First-principles data

crystal; symmetry; case; experimental value; functional; result
Ni4Cu3In3; P2/m, No. 10; -; -; DFT-HSE06; electronic density of states near the Fermi level (within about 0.2 eV) 0.336 states/eV per atom
V6GaIr; Pm-3, No. 200; -; -; MVS; electronic density of states near the Fermi level (within about 0.2 eV) 0.911 states/eV per atom
Ni2Cu2Al3; I4mm, No. 107; (001) biaxial strain, ε = -1.2%; -; r2SCAN+rVV10; "electronic density of states near the Fermi level (within about 0.2 eV) 0.319 states/eV per atom; energy relative to the unstrained structure 1.316 meV per atom; average in-plane stress (σxx + σyy)/2 (tensile > 0) -1.433 GPa"
SnGePb4; Cm, No. 8; -3% strain along the [010] axis, no transverse cell relaxation; -; DFT-PBEsol; "electronic density of states near the Fermi level (within about 0.2 eV) 0.210 states/eV per atom; energy relative to the unstrained structure 6.004 meV per atom; uniaxial stress (+ tensile, − compressive) -1.694 GPa"
Cr5Ni3; Cmmm, No. 65; -; -; DFT-r2SCAN; "electronic density of states near the Fermi level (within about 0.2 eV) 0.948 states/eV per atom; Voigt–Reuss–Hill shear modulus 82.08 GPa; E_Hill 223.1 GPa; ν (Hill average) 0.359; longitudinal sound speed in the polycrystalline material 6.711 km/s; transverse wave speed cT in a polycrystalline solid 3.150 km/s"
D03-ordered triiron aluminide; -; -; ordered moment 2.14 μB (D03, for Fe, the other Fe site, not Fe1); PBEsol+SOC; "electronic density of states near the Fermi level (within about 0.2 eV) 0.889 states/eV per atom; highest spin magnetic moment among all atomic sites 2.305 μB; magnitude of the largest atomic orbital magnetic moment 0.060 μB"
1T-NbSe2; P-3m1; -1.2% uniaxial strain along [1-100]; -; r2SCAN+D3(BJ); "electronic density of states near the Fermi level (within about 0.2 eV) 0.573 states/eV per atom; mean Fermi speed 4.738 10⁵ m/s; energy relative to the unstrained structure 1.144 meV per atom; uniaxial stress (+ tensile, − compressive) -1.490 GPa"
CaFe2Si2; I4/mmm, No. 139; -3% [001] uniaxial strain; -; DFT-r2SCAN; "electronic density of states near the Fermi level (within about 0.2 eV) 0.457 states/eV per atom; spin polarization ratio near the Fermi energy 28.80 %; highest spin magnetic moment among all atomic sites 2.258 μB"
BaAgIn6; P4/mmm, No. 123; -; -; DFT-PBEsol; electronic density of states near the Fermi level (within about 0.2 eV) 0.277 states/eV per atom
CoNi3S4; P-43m, No. 215; -; -; SOGGA; "electronic density of states near the Fermi level (within about 0.2 eV) 0.737 states/eV per atom; spin polarization ratio near the Fermi energy 27.64 %; highest spin magnetic moment among all atomic sites 0.880 μB"
Ge3Si4C3; R3m, No. 160; +3% [11-20] uniaxial strain; -; DFT-PBEsol; "electronic density of states near the Fermi level (within about 0.2 eV) 0.173 states/eV per atom; energy relative to the unstrained structure 5.567 meV per atom; uniaxial stress (+ tensile, − compressive) 4.336 GPa"
HfZrRuCo; F-43m, No. 216; -; -; optB88-vdW; "electronic density of states near the Fermi level (within about 0.2 eV) 0.634 states/eV per atom; mean Fermi speed 3.777 10⁵ m/s; spin polarization ratio near the Fermi energy 29.00 %; highest spin magnetic moment among all atomic sites 0.924 μB"